Calculated properties

Ni₅Zr₃Te₆ (Cm) by r²SCAN+rVV10 => formation energy -0.61 eV per atom